First-principles data

With DFT (LDA), we obtain for ordered Ge₁.₅Sn₁.₅C (R3m) a calculated band gap Eg of 0.00 eV. With PET-OMat-S (machine-learned potential), we obtain for MgBaPH (P3m1) a single-crystal elastic constant C44 of 33.61 GPa, a Poisson's ratio from the Hill-averaged bulk and shear moduli of 0.226, a longitudinal wave velocity of the polycrystalline aggregate of 4.442 km/s, a vt (polycrystal) of 2.644 km/s and a Debye temperature derived from elastic moduli of 313.2 K. Calculations on ordered GaP₀.₂₅As₀.₂₅Sb₀.₅ (Amm2) with DFT (LDA) yield a Debye temperature derived from elastic moduli of 305.6 K. With DFT (LDA), we obtain for ZnGaNi₂ (P6₃/mmc) (remark: doubtful: it includes the strain energy of another functional's geometry) a heat of formation of -0.26 eV/atom. Calculations on Pb₂SrCs₂Se₄ (C2/m) with DFT-PBEsol yield a vt (polycrystal) of 1.297 km/s and a Debye temperature derived from elastic moduli of 131.3 K. Calculations on SnZnRhRu (F4̄3m) with OFR2 yield a heat of formation of -0.28 eV/atom. With DFT-PBEsol, we obtain for SnZrC₂ (P3m1) (remark: without LO-TO splitting) an ω_max(Γ) of 597 cm-1. Calculations on Ga₃BP₄ (R3m) with hybrid DFT (HSE06) yield a volume per atom of 18.2 Å³ per atom. Calculations on Sr2Pd2Ag (Immm) with DFT-PBEsol yield a softest optical mode frequency at q = 0 (negative if unstable) of 71.31 cm-1. Calculations on SnNi₂Zr₂ (Cmmm) (under biaxial strain of +1.5% in the (010) plane) with hybrid DFT (HSE06) yield a DOS within ~0.2 eV of EF of 0.469 states/eV per atom, a total energy per atom referenced to zero strain of 6.035 meV per atom and a ⟨σ∥⟩ (tension positive) of 3.501 GPa. Calculations on Rb2NbMnF6 (Fm-3m) with DFT-PBEsol yield a Poisson's ratio from the Hill-averaged bulk and shear moduli of 0.404, a longitudinal wave velocity of the polycrystalline aggregate of 4.403 km/s, a vt (polycrystal) of 1.766 km/s and a Debye temperature derived from elastic moduli of 238.2 K. With DFT (r2SCAN), we obtain for MoW₂TaP₄ (Pmm2) a heat of formation of -0.63 eV/atom. With r²SCAN+D3(BJ), we obtain for ordered In₀.₅Ga₀.₅S (R3m) a heat of formation of -0.77 eV/atom. Calculations on HfScN (P6̄m2) with PET-OMAD-S (machine-learned potential) yield a softest optical mode frequency at q = 0 (negative if unstable) of 44.88 cm-1. With DFT-PBEsol, we obtain for Al₂GaScO₆ (R3m) an effective mass of electrons of 0.43 m_e. With PET-OMAD-S (machine-learned potential), we obtain for MgAs2O6 (P-31m) a bulk modulus K of 138 GPa. With DFT (LDA), we obtain for L12 TaRh3 (Pm-3m) (+2.4% uniaxial strain along [001]) (remark: without LO-TO splitting) an ω_max(Γ) of 229 cm-1. With DFT (r2SCAN), we obtain for rhombohedral Bi (R-3m) (+3% uniaxial strain along [1-100]) a mean transverse normal strain of -1.317 %. With MACE-MPA-0 (machine-learned potential), we obtain for B2 FeCo (Pm3̄m) (under biaxial strain of +1.2% in the (110) plane) a softest optical mode frequency at q = 0 (negative if unstable) of 210.8 cm-1. With hybrid DFT (HSE06), we obtain for Lu2Ti2O7 (C2/m) (-3% uniaxial strain along [001]) a calculated smallest direct gap of 5.736 eV, a total energy per atom referenced to zero strain of 5.107 meV per atom and a σ_uniaxial (tensile > 0) of -3.741 GPa. With DFT (r2SCAN), we obtain for PbMgGeO₄ (Pmc2₁) a softest optical mode frequency at q = 0 (negative if unstable) of 66.40 cm-1. With DFT (r2SCAN), we obtain for ordered BiSe₀.₅S₀.₅ (R3m) a DOS within ~0.2 eV of EF of 0.379 states/eV per atom and a mean magnitude of the group velocity on the Fermi surface of 6.971 10⁵ m/s. With DFT (r2SCAN), we obtain for Li₂BF₅ (I4₁/amd) a static dielectric constant of 5.3. Calculations on AuLaS₃ (P2₁/m) with DFT-PBEsol yield a vt (polycrystal) of 1.510 km/s and a Debye temperature derived from elastic moduli of 175.1 K.